Calculated properties

LAK ΔSCF on r²SCAN geometries gives the O atom (of those within 4 Å) whose 1s level changes most at an O vacancy holding one H (charge +1) in amorphous Ga-Zn mixed oxide with a molar Ga-to-Zn ratio of 1:5 (remark: not checked against measurements; a learned potential made the glass; without the cell's charged background, about 0.2 eV higher per unit of positive charge; some sites include a lasting rearrangement of the glass) an O 1s BE shift vs. the defect-free film's O mean (average of 22 sites) of 0.16 eV, a XPS binding-energy shift of O 1s from the oxygen average in the defect-free film (lowest value among 22 sites) of -0.63 eV, an O 1s core-level binding energy shift relative to the O average in the defect-free film (maximum over 22 sites) of 0.94 eV, a chemical shift of the O 1s binding energy with respect to its average in the defect-free film, averaged over the 7 O atoms bound to 1 Ga and 2 Zn of -0.08 eV, a chemical shift of the O 1s binding energy with respect to its average in the defect-free film, averaged over the 7 O atoms bound to 1 Ga and 3 Zn of 0.62 eV and an O 1s XPS binding-energy shift from the element's average in the defect-free film (mean over the 4 sites 3-fold coordinated by Zn) of -0.47 eV. r2SCAN gives cleavage through a sheet of Al on Mo sites in the (001) plane of MoSi2 (I4/mmm) (C11b structure, 2.44 Al per nm² or 1 per 4 primitive cells of the plane, neutral cell, cut between atomic planes 1.33 Å apart, with Si outermost on both sides, with Al in the crystal before cleaving) a QTAIM atomic charge q(Al) of 2.09 e, a closest Al-Si contact of 2.629 Å and an out-of-plane expansion at the sheet of 0.02 Å. PBEsol gives wurtzite GaN co-doped with Be (4.17% of cation sites) and Zr (4.17% of cation sites) (zero external stress, random alloy modelled by one Ga$_{44}$Be$_2$Zr$_2$N$_{48}$ SQS) (remark: not checked against measurements) a longitudinal acoustic velocity along c (open circuit) of 7.79 km s⁻¹. ωB97M-V/SMD//B3LYP-D4 predicts that In–N bond cleavage in In(OH)$_2$(H$_2$O)-NHIn(OH)$_2$(H$_2$O) (a cluster model of InN) by HF together with H$_3$O⁺ in aqueous solution (route starting with metal binding of the new group, in 1 M pre-associated etchant with 3 extra explicit solvent waters) (remark: this method missed its lab check; includes the metal's uptake of water; the metal may hold too few waters; forms with a further bridge, which can be much lower, were left out) has a ΔG of the reactant complex vs. separated reactants (25 °C) of -128.6 kJ mol⁻¹ and a Gibbs free energy of the product complex relative to the separated reactants at 25 °C of -155.2 kJ mol⁻¹. r2SCAN gives an O atom (bonded to 2 Ga and 2 Zn; 3.05 Å from the defect) at an O vacancy (charge 0; the missing O was bonded to 1 Ga and 2 Zn; nearest metals Ga at 1.4 Å, Zn at 1.5 Å, Zn at 1.8 Å, Ga at 3.3 Å and Ga at 3.4 Å) in amorphous Ga-Zn mixed oxide with a molar Ga-to-Zn ratio of 1:1 (remark: such values missed their lab check; a learned potential made the glass) a ¹⁷O QCC (C_Q) of -3.24 MHz and a η (EFG) of 0.68. r²SCAN+rVV10//rev-vdW-DF2 gives dissociation of adsorbed SiH$_2$Cl$_2$ into SiH$_2$Cl* and Cl* on Si-terminated CoSi$_2$(111) bearing 1.3 ⁱPr-amd per nm² (1.49 nm² cell, iPr-amd: N,N'-diisopropylacetamidinate) (remark: the same calculation in rev-vdW-DF2 missed its lab check on clean surfaces' barriers) an activation energy from the adsorbed reactant of 0.94 eV, a transition-state energy relative to the separately adsorbed products of 2.11 eV and a transition-state energy referenced to the vapour-phase reactant of 0.57 eV. r2SCAN gives an O atom (bonded to 2 In and 2 Zn; 2.83 Å from the defect) at two interstitial H from a split H2 (charge 0; as one H on metal and a hydroxyl; the metals nearest to either H are Zn at 1.6 Å, Zn at 1.9 Å, Ga at 2.3 Å, Zn at 2.5 Å and In at 2.7 Å) in amorphous multicomponent oxide with In, Ga and Zn cations in a mole ratio of 3:1:2 (remark: not checked against measurements; a learned potential made the glass; includes a lasting rearrangement of the glass; with the core hole its sign may differ) an initial-state O 1s core-level binding energy shift relative to the O average in the defect-free film of -0.16 eV and an O 1s binding energy shift in the initial-state approximation, relative to the same atom without the defect of -0.20 eV. r²SCAN ΔSCF on r²SCAN+rVV10 geometries predicts that a B atom (bonded to 3 Cl, and to O of the surface) of intact adsorbed BCl3 on AlN(0001), with OH on three in four of the top Al atoms and H2O on the rest (coverage 1.00 per nm²) (remark: not checked against measurements; the slab has an unscreened polarization field; the surface is metastable, as it has a lower form; a bond of the surface opens) has a boron 1s core-electron binding energy shift (ΔCEBE) from B bonded to 3 Cl in gaseous BCl$_3$ of -2.45 eV, an initial-state contribution to the B 1s core-level shift relative to B bonded to 3 Cl in gas-phase BCl$_3$ of -1.29 eV and a final-state contribution to the B 1s core-level shift relative to B bonded to 3 Cl in gas-phase BCl$_3$ of -1.16 eV. ωB97M-V/SMD//B3LYP-D4 gives H$_3$PO$_4$-induced splitting of Sc(OH)$_2$(H$_2$O)-OSc(OH)$_2$(H$_2$O) (Sc$_2$O$_3$ model cluster) at its Sc–O bond under aqueous conditions (explicit solvation by 3 further H2O, 1 mol dm⁻³ etchant, mechanism in which the metal first coordinates the new ligand) (remark: this method missed its lab check; a structure keeps a stray imaginary mode; includes the metal's uptake of water; the metal may hold too few waters; forms with a further bridge, which can be much lower, were left out) an electronic energy of the pre-reaction complex with respect to the separated reactants of -217.2 kJ mol⁻¹. rev-vdW-DF2 on r²SCAN+rVV10 geometries gives one S atom on free-standing graphene with a six-atom hole (one ring) whose 6 rim atoms are replaced by O (remark: barely checked against measurements) an energy relative to an adatom on the pristine sheet, at its deepest site of -1.12 eV. r²SCAN + T-matrix and Boltzmann transport gives Ni on Si's site in 4H-SiC (P63mc) (4H polytype, hexagonal (h) Si site, charge -2, 2 unpaired electrons, no free-carrier scattering, 1e20 defects/cm³) (remark: this method missed its lab check on dopants that give free carriers; leaves out scattering by the defect's spin or reorientation) a mean rate of pure mass-difference scattering of phonons by defects at 2 THz of 0.093 ns⁻¹, a mean rate of pure mass-difference scattering of phonons by defects at 3 THz of 0.55 ns⁻¹, a mean rate of pure mass-difference scattering of phonons by defects at 4 THz of 2.2 ns⁻¹, a mean rate of pure mass-difference scattering of phonons by defects at 6 THz of 29 ns⁻¹, a mean rate of pure mass-difference scattering of phonons by defects at 8 THz of 110 ns⁻¹ and a mean rate of pure mass-difference scattering of phonons by defects at 12 THz of 48 ns⁻¹. DD-PBE0 on HSE06 geometries gives an O-site vacancy adjacent to Al incorporated on the Y sublattice in cubic yttrium oxide (charge +1, spin 1/2, on the Y site with 6 O at a mean 2.28 Å, about C1 symmetry, nucleus: O with 1 Al at 1.87 Å and 3 Y at 2.37 to 2.53 Å, 2.37 Å from the atom with the most spin) a ¹⁷O A$_{iso}$ of -14.8 MHz, an anisotropic ¹⁷O hyperfine coupling constant b (A∥ = a + 2b) of -2.26 MHz, an e²qQ/h for ¹⁷O of -2.61 MHz and a Voronoi spin population of the atom of 0.040 electrons. binary-encounter-Bethe (BEB) theory on Hartree-Fock orbitals with an ωB97M-V threshold predicts that gaseous MoCpF2 (name: (cyclopentadienyl)difluoromolybdenum) (remark: not checked against measurements; a ground state's spin is unsure) has an ionization rate constant K$_{iz}$ for Maxwellian electrons at T$_e$ = 2 eV of 3.5e-16 m³/s, an ionization rate constant K$_{iz}$ for Maxwellian electrons at T$_e$ = 3 eV of 2.6e-15 m³/s and an ionization rate constant K$_{iz}$ for Maxwellian electrons at T$_e$ = 5 eV of 1.7e-14 m³/s. harmonic transition-state theory on rev-vdW-DF2 gives the reaction Al(N(CH3)2)2(CH3)* → Al(N(CH3)2)2* + CH3* on Al-terminated D023-ZrAl3(110) (remark: this method missed its lab check on barriers; no saddle was found on the path) a base-10 logarithm of the forward reaction rate constant in s⁻¹ at 200 °C of 8.8, a base-10 logarithm of the forward reaction rate constant in s⁻¹ at 300 °C of 9.7, a base-10 logarithm of the forward reaction rate constant in s⁻¹ at 400 °C of 10.4, a log10 of the reverse rate coefficient in s⁻¹ per surface site at 300 °C, for unit coverages of the reacting species of 10.4 and a log10 of the reactive sticking coefficient at 300 °C of 0.0. r2SCAN predicts that an O atom (bonded to 3 In; 3.75 Å from the defect) at interstitial H (charge -1; as a hydroxyl; nearest metals In at 2.5 Å, In at 2.6 Å, In at 2.6 Å, In at 2.7 Å and In at 3.0 Å) in amorphous In2O3 (remark: not checked against measurements; a learned potential made the glass; it may ionize in a larger cell; metals trap two of the electrons, and in HSE06 such forms are almost never as stable as charge +1; includes a lasting rearrangement of the glass; without the cell's charged background, about 0.2 eV higher per unit of positive charge; with the core hole its sign may differ) has an initial-state O 1s core-level binding energy shift relative to the O average in the defect-free film of 0.01 eV and an O 1s binding energy shift in the initial-state approximation, relative to the same atom without the defect of 0.09 eV. r²SCAN+rVV10 predicts that the reaction O-GaEt2* + O3 → O-GaEt(CH2CH2-OOOH)* (oxidant's insertion; following O-H* + GaEt3 → O-GaEt2* + C2H6; the grafted Ga is bonded to one O and one OH of the surface) on SiO$_2$(101) surface (α-cristobalite) bearing 4.9 OH/nm² as single silanols (A = 1.63 nm² per surface cell) (remark: not checked against measurements; a higher saddle may lie on the way; a lower path may exist; an electron probably moves on adsorption; one determinant describes ozone poorly; the surface has already gained unpaired spins) has an activation barrier relative to the adsorbed state of 0.94 eV. LAK on r²SCAN geometries gives a Ga atom (with a share of the trapped electrons; neighbours O at 1.94, 1.96 and 1.98 Å; nearest metal Ga at 2.87 Å; 1.65 Å from the defect) at an O vacancy (charge 0; the missing O was bonded to 3 Ga; nearest metals Ga at 1.6 Å, Ga at 1.7 Å, Ga at 2.1 Å, Zn at 2.8 Å and Ga at 3.0 Å) in amorphous Ga-Zn mixed oxide with a molar Ga-to-Zn ratio of 5:1 (remark: such values missed their lab check; a learned potential made the glass) a ⁷¹Ga quadrupolar coupling constant C_Q of -31.1 MHz and a η (EFG) of 0.25. LAK on r²SCAN geometries gives an O atom (bonded to 3 Ga and 1 Zn; 3.02 Å from the defect) at an O vacancy (charge 0; the missing O was bonded to 3 Ga; nearest metals Ga at 1.5 Å, Ga at 1.9 Å, Ga at 2.2 Å, Ga at 3.1 Å and Zn at 3.4 Å) in amorphous Ga-Zn oxide (Ga:Zn = 2:1) (remark: such values missed their lab check; a learned potential made the glass; includes a lasting rearrangement of the glass) a ¹⁷O QCC (C_Q) of -1.94 MHz. RPBE on rescaled r²SCAN geometries gives a self-supporting film (orientation (0001), thickness 2.32 nm) of Ti (titanium) (P6$_3$/mmc, No. 194) (10-atomic-layer film with current flowing along [1-100] at 300 K) (remark: not checked against measurements; functionals differ widely on its moments) a ballistic-limit G/W (chemical potential shift Δμ = -0.2 eV) of 17.3 G₀/nm, a ballistic-limit G/W (chemical potential shift Δμ = -0.1 eV) of 16.2 G₀/nm, a ballistic-limit G/W (chemical potential shift Δμ = +0.1 eV) of 22.3 G₀/nm and a ballistic-limit G/W (chemical potential shift Δμ = +0.2 eV) of 29.2 G₀/nm. rev-vdW-DF2 gives an ordered monolayer of the phosphonic acid C4H11O3P (R-PO(OH)2 → RPO3H* + H*, R = butyl, H* on a surface anion) on clean β-Ga$_2$O$_3$(010) slab (areal density 4.37 nm⁻², 3-molecule supercell) (remark: this kind of calculation missed its lab check; such changes were mostly too negative; protons moved, so the layer isn't quite the equation's product) a coating-induced work function change Δφ from the vacuum level shift under flat-band conditions of -1.21 eV. harmonic transition-state theory on rev-vdW-DF2 gives CNH$_2$(ads) → CNH(ads) + H(ads) on RuAl(110) with mixed Al/Ru termination (remark: this method missed its lab check on barriers) a base-10 logarithm of the forward reaction rate constant in s⁻¹ at 200 °C of 0.8, a base-10 logarithm of the forward reaction rate constant in s⁻¹ at 300 °C of 3.0, a base-10 logarithm of the forward reaction rate constant in s⁻¹ at 400 °C of 4.5 and a log10 of the reverse rate coefficient in s⁻¹ per surface site at 300 °C, for unit coverages of the reacting species of 1.7. r²SCAN+rVV10 predicts that the reaction Si-O + CH3OH → Si-OCH3 + H-O of one molecule with one Si-O bond in SiO$_2$ (amorphous, Si:OH = 6:1, model formula Si$_{36}$O$_{75}$H$_6$) (initial state with the molecule next to one representative site: d(Si–O) = 1.61 Å, ∠Si–O–Si = 156°, attacked Si neighbors 4 O, leaving O neighbors 2 Si) (remark: the glass is a bond-switching model) has a q$_{Bader}$(attacked Si) of 3.27 e, an atoms-in-molecules (AIM) net charge of the leaving oxygen of -1.63 e, a q$_{Bader}$(O of the molecule) of -1.20 e and a QTAIM charge of the transferred H atom of 0.63 e. PBEsol on rescaled r²SCAN geometries predicts that F at a vacancy trap on the N sublattice of Ti$_2$AlN (P6$_3$/mmc, No. 194) (F at a site neighboring 6 Ti) (remark: not checked against measurements) has a binding energy of interstitial fluorine to the vacancy excluding ZPE (positive for attraction) of 1.03 eV and a zero-point-corrected vacancy binding energy E$_{bind}$ of interstitial F (ZPE from r2SCAN, positive when binding is favorable) of 1.02 eV. r²SCAN+rVV10 predicts that the reaction Hf-O + HCl → Hf-Cl + H-O of one molecule with one Hf-O bond in HfAl$_2$O$_5$ in the amorphous state (one 2.27 Å bond taken as typical, Hf (attacked, 7 O neighbours) and O (leaving, 3 Al and 1 Hf neighbours at 79°, 100° and 125° to the bond), once reacted) (remark: a learned potential made the glass; other bonds change too; the molecule falls apart with no barrier) has an interatomic distance from the attacked Hf center to the leaving-group O of 3.40 Å, a Hf–Cl_mol distance at the attacked Hf of 2.56 Å, an interatomic distance between the reacting molecule's Cl and the migrating H of 2.92 Å and a distance d(O–H) between the leaving and transferred atoms of 0.99 Å.